First-principles data

Calculations on triclinic magnesium iron oxide Mg4FeO5 in P-1 with r2SCAN+U yield a CBM effective mass of 5.50 m₀.
With r2SCAN+U, we obtain for rhombohedral bismuth iron scandium oxide BiFeSc2O6 in R3 a CBM effective mass of 29.00 m₀.
With r2SCAN meta-GGA, we obtain for tetragonal lithium barium plutonium oxide Li2BaPu2O7 in I4/mmm a CBM effective mass of 11.00 m₀.
With r2SCAN+U, we obtain for LiV2O5 in Pmn21 a CBM effective mass of 19.00 m₀.
Calculations on LiCu3ZrS4 in P-43m with r2SCAN meta-GGA yield a CBM effective mass of 1.10 m₀.
With r2SCAN+U, we obtain for monoclinic bismuth scandium chromium oxide Bi2ScCrO6 in P2_1/c a CBM effective mass of 0.62 m₀.
With r2SCAN meta-GGA, we obtain for anatase HfO2 in I41/amd a CBM effective mass of 0.64 m₀.
With r2SCAN+rVV10, we obtain for monoclinic cesium magnesium neptunium sulfide Cs2MgNp2S6 in C2/m a CBM effective mass of 7.50 m₀.
Calculations on trigonal gadolinium yttrium silver oxide GdYAg2O4 in P-3m1 with r2SCAN meta-GGA yield a CBM effective mass of 0.65 m₀.
Calculations on triclinic C12H10Ho2O16 in P-1 with r2SCAN+rVV10 yield a CBM effective mass of 6.00 m₀.
Calculations on monoclinic Fe2GeI8 in C2/m with r2SCAN+U+rVV10 yield a CBM effective mass of 8.40 m₀.
Calculations on tetragonal Eu(OH)Br·2H2O in P4/nmm with r2SCAN+rVV10 yield a CBM effective mass of 0.43 m₀.
With r2SCAN+rVV10, we obtain for monoclinic NaBaSbS3 in P2_1/c a CBM effective mass of 0.63 m₀.
Calculations on triclinic C12H18O5 in P-1 with r2SCAN+rVV10 yield a CBM effective mass of 8.70 m₀.
Calculations on tetragonal cesium potassium zinc fluoride Cs2KZn2F7 in I4/mmm with r2SCAN meta-GGA yield a CBM effective mass of 0.48 m₀.
With r2SCAN meta-GGA, we obtain for monoclinic Ra2BiCmO6 in C2/m a CBM effective mass of 0.29 m₀.
Calculations on tetragonal copper mercury aluminum sulfide CuHg2AlS4 in I-4 with r2SCAN meta-GGA yield a CBM effective mass of 0.13 m₀.
Calculations on tetragonal barium copper arsenide BaCuAs in I4_1md with r2SCAN+rVV10 yield a CBM effective mass of 0.13 m₀.
With r2SCAN+U, we obtain for monoclinic Sr3CoSb2O9 in C2/m a CBM effective mass of 0.43 m₀.
Calculations on tetragonal calcium protactinium niobium oxide CaPaNb2O8 in I-4 with r2SCAN meta-GGA yield a CBM effective mass of 8.00 m₀.
With r2SCAN+rVV10, we obtain for LiCa2Br5 in Cmcm a CBM effective mass of 1.40 m₀.
Calculations on orthorhombic RbGe2Br5 in Cmcm with r2SCAN+rVV10 yield a CBM effective mass of 0.23 m₀.
With r2SCAN+rVV10, we obtain for cubic thallium silver titanium selenide TlAg3TiSe4 in P-43m a CBM effective mass of 1.30 m₀.
Calculations on orthorhombic potassium zinc gallium fluoride KZnGaF6 in Imma with r2SCAN meta-GGA yield a CBM effective mass of 0.53 m₀.
Calculations on triclinic barium manganese titanium oxide BaMn3Ti18O38 in P-1 with r2SCAN+U yield a CBM effective mass of 15.00 m₀.
Calculations on triclinic C16H20N2O8 in P-1 with r2SCAN+rVV10 yield a CBM effective mass of 3.30 m₀.
With r2SCAN+rVV10, we obtain for trigonal Sr3TeSe2 in P-3m1 a CBM effective mass of 0.38 m₀.
With r2SCAN+rVV10, we obtain for C7H4ONBr in P21 a CBM effective mass of 8.90 m₀.
With r2SCAN+rVV10, we obtain for orthorhombic GeSeS in Pmm2 a CBM effective mass of 0.29 m₀.
With r2SCAN+U+rVV10, we obtain for trigonal Mo3SeBr7 in P3m1 a CBM effective mass of 1.20 m₀.
Calculations on monoclinic K2TeS3 in P2_1/c with r2SCAN+rVV10 yield a CBM effective mass of 0.88 m₀.
With r2SCAN meta-GGA, we obtain for CaZnGeO4 in Cmcm a CBM effective mass of 0.35 m₀.